Calculated properties

sodium cerium manganese selenide (Na4Ce3MnSe8) (space group R-3m)
functional: r2SCAN+rVV10
Ce 5d partial density of states at the Fermi level per eV per Ce atom: 0.009
Ce 4f partial density of states at the Fermi level per eV per Ce atom: 4.66
Mn 3d partial density of states at the Fermi level per eV per Mn atom: 0.005
Se 4p partial density of states at the Fermi level per eV per Se atom: 0.006

Sc3Pd4 intermetallic (space group R-3)
functional: r2SCAN meta-GGA
Sc 3d partial density of states at the Fermi level per eV per Sc atom: 0.62
Pd 4d partial density of states at the Fermi level per eV per Pd atom: 0.10

PrRe2 intermetallic (space group P63/mmc)
functional: r2SCAN meta-GGA
Pr 5d partial density of states at the Fermi level per eV per Pr atom: 0.33
Re 5d partial density of states at the Fermi level per eV per Re atom: 0.85

Y4Sn2N (space group I4/mmm)
functional: r2SCAN meta-GGA
Y 4d partial density of states at the Fermi level per eV per Y atom: 1.17
Sn 5s partial density of states at the Fermi level per eV per Sn atom: 0.008
Sn 5p partial density of states at the Fermi level per eV per Sn atom: 0.14
N 2p partial density of states at the Fermi level per eV per N atom: 0.074

strontium cerium bismuth oxide (Sr2CeBiO6) (space group P21/c)
functional: r2SCAN meta-GGA
Sr 4d partial density of states at the Fermi level per eV per Sr atom: 0.023
Ce 5d partial density of states at the Fermi level per eV per Ce atom: 0.13
Ce 4f partial density of states at the Fermi level per eV per Ce atom: 0.88
Bi 6s partial density of states at the Fermi level per eV per Bi atom: 0.86
Bi 6p partial density of states at the Fermi level per eV per Bi atom: 0.005
O 2p partial density of states at the Fermi level per eV per O atom: 0.33

Y2Rh3Zn intermetallic (space group P63/mmc)
functional: r2SCAN meta-GGA
Y 4d partial density of states at the Fermi level per eV per Y atom: 0.84
Rh 4d partial density of states at the Fermi level per eV per Rh atom: 0.68
Zn 3d partial density of states at the Fermi level per eV per Zn atom: 0.030

magnesium cadmium ruthenium oxide (MgCd2RuO6) (space group P21/c)
functional: r2SCAN meta-GGA
Cd 4d partial density of states at the Fermi level per eV per Cd atom: 0.034
Ru 4d partial density of states at the Fermi level per eV per Ru atom: 1.23
O 2p partial density of states at the Fermi level per eV per O atom: 0.38

Ti3Pt2Zn intermetallic (space group Pmma)
functional: r2SCAN meta-GGA
Ti 3d partial density of states at the Fermi level per eV per Ti atom: 0.59
Pt 5d partial density of states at the Fermi level per eV per Pt atom: 0.17
Zn 3d partial density of states at the Fermi level per eV per Zn atom: 0.010

strontium calcium antimonide (Sr11CaSb9) (space group Iba2)
functional: r2SCAN+rVV10
Sr 4d partial density of states at the Fermi level per eV per Sr atom: 0.13
Ca 3d partial density of states at the Fermi level per eV per Ca atom: 0.20
Sb 5s partial density of states at the Fermi level per eV per Sb atom: 0.010
Sb 5p partial density of states at the Fermi level per eV per Sb atom: 0.58

tin tantalum niobium selenide (Sn2TaNbSe4) (space group P-6m2)
functional: r2SCAN meta-GGA
Sn 5s partial density of states at the Fermi level per eV per Sn atom: 0.085
Sn 5p partial density of states at the Fermi level per eV per Sn atom: 0.27
Ta 5d partial density of states at the Fermi level per eV per Ta atom: 0.92
Nb 4d partial density of states at the Fermi level per eV per Nb atom: 0.35
Se 4p partial density of states at the Fermi level per eV per Se atom: 0.087

RbAu4In2 intermetallic (space group I4/mcm)
functional: r2SCAN meta-GGA
Au 5d partial density of states at the Fermi level per eV per Au atom: 0.068
In 5s partial density of states at the Fermi level per eV per In atom: 0.075
In 5p partial density of states at the Fermi level per eV per In atom: 0.52

Cr2CoNi3 intermetallic (space group P2/c)
functional: r2SCAN meta-GGA
Cr 3d partial density of states at the Fermi level per eV per Cr atom: 0.92
Co 3d partial density of states at the Fermi level per eV per Co atom: 1.04
Ni 3d partial density of states at the Fermi level per eV per Ni atom: 0.83